- the aqueous oxidation of the Si-H bond of SiH(SiH3)2-H (a cluster model of silicon) by HO2⁻, 1 further explicit water, etchant at 1 mol/L, multistep oxidation: LC-ωPBE-D3(BJ)/SMD//B3LYP-D4 (remark: this method missed its lab check; in ωB97M-V/SMD it lies below a neighboring minimum, so is no barrier from that side; with so few waters the separated reactants lie too high, so the etchant seems too reactive) ΔG of TS1 for Si-O bond formation at 25 °C with respect to the separate reactants 30.3 kJ/mol
- aqueous oxidation of the Si-Si bond of Si(OSiH3)(SiH3)2-SiH3 (a cluster model of silicon under its native oxide) by peracetic acid, 3 further explicit waters, etchant at 1 mol/L, multistep oxidation: r2SCAN-D4/SMD//B3LYP-D4 (remark: this method missed its lab check; in ωB97M-V/SMD it lies below a neighboring minimum, so is no barrier from that side) ΔG_TS1 vs. isolated reactants (Si–O bond making plus 2 H transfers, T = 25 °C) 60.9 kJ/mol
- aqueous-phase oxidation of In(OH)2(H2O)-AsH2 (a model cluster for InAs) with Br2 at the In-As bond, 3 further explicit waters, etchant at 1 mol/L, multistep oxidation: ωB97M-V/SMD//B3LYP-D4 (remark: this method missed its lab check; no saddle was found, so a constrained structure stands in for it; in ωB97M-V/SMD it lies below a neighboring minimum, so is no barrier from that side; includes the metal's uptake of water; the metal may hold too few waters) Gibbs energy of the first transition state relative to the separated reactants (As-Br forms and Br-Br breaks, 25 °C) 12.1 kJ/mol, Gibbs energy of the second transition state relative to the separated reactants (As-Br forms and In-As breaks, 25 °C) -175.5 kJ/mol
- Si-Ge bond-breaking step in wet etching of SiGe (modeled by the Si(GeH3)2(OH)-GeH3 cluster) by liquid water, 3 further explicit waters, in pure water, associative path: ωB97M-V/SMD//B3LYP-D4 (remark: this method missed its lab check; in ωB97M-V/SMD it lies below a neighboring minimum, so is no barrier from that side) ΔG‡(TS1) vs. separated reactants (Si–O formation + H transfer, 25 °C) 81.5 kJ/mol, Gibbs free energy change at 25 °C from the separated reactants to transition state 4 (H-transfer step) 65.4 kJ/mol
- aqueous cleavage of the As-O bond of As(OH)2-OAs(OH)2 (a cluster model of the native oxide of a III-V compound of As) by acid hydrolysis with H3O⁺, 3 further explicit waters, etchant at 1 mol/L, associative path: r2SCAN-D4/SMD//B3LYP-D4 (remark: this method missed its lab check; in ωB97M-V/SMD it lies below a neighboring minimum, so is no barrier from that side; probably too high, as the hydronium must stay beside the bond) ΔG of TS1 for As-O bond formation at 25 °C with respect to the separate reactants 58.7 kJ/mol, Gibbs free energy of TS2 (As–O bond cleavage with H transfer) relative to the separated reactants at 25 °C 45.1 kJ/mol
- F⁻-induced Si–O bond scission in the SiO2 model cluster SiF3-OSiF3 in water, 3 further explicit waters, etchant at 1 mol/L, associative path: r2SCAN-D4/SMD//B3LYP-D4 (remark: this method missed its lab check; no saddle was found, so a constrained structure stands in for it) ΔG of TS1 for Si-F bond formation at 25 °C with respect to the separate reactants 29.1 kJ/mol
- reaction of aqueous OH⁻ with Si(SiH3)3-F (a cluster model of Si after halogen etching) that breaks the Si-F bond, 4 further explicit waters, etchant at 1 mol/L, associative path: ωB97M-V/SMD//B3LYP-D4 (remark: this method missed its lab check; in ωB97M-V/SMD it lies below a neighboring minimum, so is no barrier from that side) ΔG‡(TS1) vs. separated reactants (Si–O formation + H transfer, 25 °C) 13.6 kJ/mol
- the aqueous cleavage of the Si-Ge bond of SiH(GeH3)F-GeH3 (a cluster model of SiGe) by OH⁻, 3 further explicit waters, etchant at 1 mol/L, associative path: ωB97M-V/C-PCM//B3LYP-D4 (remark: this method missed its lab check; in ωB97M-V/SMD it lies below a neighboring minimum, so is no barrier from that side) ΔG_TS1 vs. isolated reactants (Si–O bond making plus 2 H transfers, T = 25 °C) 29.3 kJ/mol
- hydrolysis of the Ge-H bond of GeH(SiH3)F-H (SiGe cluster model) in water, 3 further explicit waters, in pure water, associative path: ωB97M-V/C-PCM//B3LYP-D4 (remark: this method missed its lab check; no saddle was found, so a constrained structure stands in for it) ΔG of TS1 for Ge-O bond formation at 25 °C with respect to the separate reactants 27.0 kJ/mol
- reaction of H2O2 with Zr(OH)2F–OZr(OH)3 (model compound for ZrO2) in water that cleaves the Zr–O linkage but not the reagent's O–O bond, 3 further explicit waters, etchant at 1 mol/L, a path on which the metal first binds the new group: ωB97M-V/C-PCM//B3LYP-D4 (remark: this method missed its lab check; no saddle was found, so a constrained structure stands in for it; includes the metal's uptake of water; the metal may hold too few waters; forms with a further bridge, which can be much lower, were left out) ΔG of TS1 for Zr-O bond formation at 25 °C with respect to the separate reactants -47.3 kJ/mol
- the aqueous cleavage of the Ti-O bond of Ti(OH)2F-OTi(OH)3 (a cluster model of TiO2) by HF with H3O⁺, 3 further explicit waters, etchant at 1 mol/L, its parts already together, a path on which the metal first binds the new group: ωB97M-V/C-PCM//B3LYP-D4 (remark: this method missed its lab check; the vibrations don't confirm a saddle; includes the metal's uptake of water; the metal may hold too few waters; forms with a further bridge, which can be much lower, were left out) ΔG_TS1 vs. isolated reactants (Ti–F bond making plus 2 H transfers, T = 25 °C) 36.8 kJ/mol
- Si–H oxidation in Si(SiH3)F2–H (Si model cluster) by HO2⁻(aq), 3 further explicit waters, etchant at 1 mol/L, multistep oxidation: PBE0-D3(BJ)/SMD//B3LYP-D4 (remark: this method missed its lab check; no saddle was found, so a constrained structure stands in for it) ΔG of TS1 for Si-O bond formation at 25 °C with respect to the separate reactants 20.1 kJ/mol
- aqueous-phase F⁻-induced B–O cleavage of the borosilicate glass model BF2–OSi(OH)3, 3 further explicit waters, etchant at 1 mol/L, associative path: LC-ωPBE-D3(BJ)/SMD//B3LYP-D4 (remark: this method missed its lab check; no saddle was found, so a constrained structure stands in for it; in ωB97M-V/SMD it lies below a neighboring minimum, so is no barrier from that side) ΔG of TS1 for B-O bond formation at 25 °C with respect to the separate reactants 16.0 kJ/mol
- Si-H scission by HF (aq., Si(GeH3)3-H cluster for SiGe), 3 further explicit waters, etchant at 1 mol/L, associative path: LC-ωPBE-D3(BJ)/SMD//B3LYP-D4 (remark: this method missed its lab check; in ωB97M-V/SMD it lies below a neighboring minimum, so is no barrier from that side) ΔG_TS1 vs. isolated reactants (Si–F bond making plus 2 H transfers, T = 25 °C) 85.0 kJ/mol
- HF2⁻-induced Ge–Ge cleavage of Ge(GeH3)3-GeH3 in water (cluster model for Ge), 3 further explicit waters, etchant at 1 mol/L, direct path with no adduct: PBE0-D3(BJ)/SMD//B3LYP-D4 (remark: this method missed its lab check; no saddle was found, so a constrained structure stands in for it) relative Gibbs free energy of TS1 (Ge-F bond making, Ge-Ge bond breaking, 25 °C, separated reactants = 0) 176.1 kJ/mol
- Ge–H bond breaking by F⁻ attack on Ge(SiH3)F2-H in water (cluster model for SiGe), 3 further explicit waters, etchant at 1 mol/L, associative path: DLPNO-CCSD(T)/CBS//B3LYP-D4 plus ωB97M-V/SMD solvation (remark: this method missed its lab check; no saddle was found, so a constrained structure stands in for it; in ωB97M-V/SMD it lies below a neighboring minimum, so is no barrier from that side) ΔG of TS1 for Ge-F bond formation at 25 °C with respect to the separate reactants 32.3 kJ/mol
- the aqueous cleavage of the Si-Si bond of SiF3-SiH3 (a cluster model of silicon) by HF2⁻, 3 further explicit waters, etchant at 1 mol/L, associative path: ωB97M-V/C-PCM//B3LYP-D4 (remark: this method missed its lab check; in ωB97M-V/SMD it lies below a neighboring minimum, so is no barrier from that side) ΔG of TS1 for Si-F bond formation at 25 °C with respect to the separate reactants 18.5 kJ/mol
- H3PO4-promoted Si–N hydrolysis of the silicon nitride model cluster SiF3-NHSiH3 in water, 3 further explicit waters, etchant at 1 mol/L, associative path: r2SCAN-D4/SMD//B3LYP-D4 (remark: this method missed its lab check; no saddle was found, so a constrained structure stands in for it) ΔG of TS1 for Si-O bond formation at 25 °C with respect to the separate reactants 23.5 kJ/mol, G(TS6, Si-N breaking) − G(separated reactants) at 25 °C -5.4 kJ/mol
- the aqueous cleavage of the Si-O bond of Si(OH)3-OH by water (helped by H3PO4), 3 further explicit waters, etchant at 1 mol/L, associative path: r2SCAN-D4/SMD//B3LYP-D4 (remark: this method missed its lab check; in ωB97M-V/SMD it lies below a neighboring minimum, so is no barrier from that side) ΔG_TS1 vs. isolated reactants (Si–O bond making plus 2 H transfers, T = 25 °C) 64.1 kJ/mol, ΔG of TS2 vs. separated reactants (H transfer, 25 °C) 62.3 kJ/mol, G(TS3, Si-O breaking) − ΣG(isolated reactants) at 25 °C 61.6 kJ/mol
- F⁻-induced Si–O bond scission in the SiO2 model cluster Si(OH)F2-OSiH3 in water, 3 further explicit waters, etchant at 1 mol/L, associative path: PBE0-D3(BJ)/SMD//B3LYP-D4 (remark: this method missed its lab check; no saddle was found, so a constrained structure stands in for it) ΔG of TS1 for Si-F bond formation at 25 °C with respect to the separate reactants 29.4 kJ/mol
- HO2⁻-mediated Ge–H bond oxidation of the SiGe model cluster Ge(SiH3)2F–H in aqueous solution, 3 further explicit waters, etchant at 1 mol/L, multistep oxidation: ωB97M-V/SMD//B3LYP-D4 (remark: this method missed its lab check; no saddle was found, so a constrained structure stands in for it) ΔG of TS1 for Ge-O bond formation at 25 °C with respect to the separate reactants 13.1 kJ/mol
- OH⁻-induced rupture of the Ge–Cl bond of Ge(OH)3-Cl in aqueous media, 3 further explicit waters, etchant at 1 mol/L, associative path: LC-ωPBE-D3(BJ)/SMD//B3LYP-D4 (remark: this method missed its lab check; in ωB97M-V/SMD it lies below a neighboring minimum, so is no barrier from that side) ΔG of TS1 for Ge-O bond formation at 25 °C with respect to the separate reactants 15.0 kJ/mol, ΔG of TS2 vs. separated reactants (H transfer, 25 °C) 19.6 kJ/mol, Gibbs free energy of the third transition state (Ge–Cl cleavage with 2 H transfers) relative to the separated reactants at 25 °C 13.7 kJ/mol
- aqueous cleavage of the Ge-Ge bond of Ge(GeH3)(OH)2-GeH3 (a cluster model of germanium) by two HF, 3 further explicit waters, etchant at 1 mol/L, its parts already together, associative path: ωB97M-V/SMD//B3LYP-D4 (remark: this method missed its lab check; in ωB97M-V/SMD it lies below a neighboring minimum, so is no barrier from that side) ΔG_TS1 vs. isolated reactants (Ge–F bond making plus 2 H transfers, T = 25 °C) 47.8 kJ/mol
- breaking of the Si–C bond in Si(CH2SiH3)2F-CH2SiH3 (model cluster for SiC or SiCO) by aqueous HF, 3 further explicit waters, etchant at 1 mol/L, associative path: LC-ωPBE-D3(BJ)/SMD//B3LYP-D4 (remark: this method missed its lab check; in ωB97M-V/SMD it lies below a neighboring minimum, so is no barrier from that side) ΔG_TS1 vs. isolated reactants (Si–F bond making plus 2 H transfers, T = 25 °C) 62.7 kJ/mol